{"formula": "Ba2BiScO6", "sg": "Fm-3m, no. 225", "xc": "r2SCAN, harmonic", "lowest zone-center optical phonon frequency from r2SCAN (imaginary modes shown as negative) [cm⁻¹]": 35, "largest vibrational wavenumber at the Brillouin-zone centre (r2SCAN, LO shift omitted) [cm⁻¹]": 713, "r2SCAN frequency of the softest cell-doubling mode (imaginary shown as negative) [cm⁻¹]": 82, "phonon ω_min (r2SCAN, negative if imaginary, else 0) [cm⁻¹]": 0, "highest r2SCAN phonon frequency [cm⁻¹]": 713, "r2SCAN phonon frequency averaged over all modes [cm⁻¹]": 276}
{"formula": "Sr2CrTcO6", "sg": "Cmc2_1, no. 36", "xc": "r2SCAN+U", "formation energy per atom [eV atom⁻¹]": -2.57}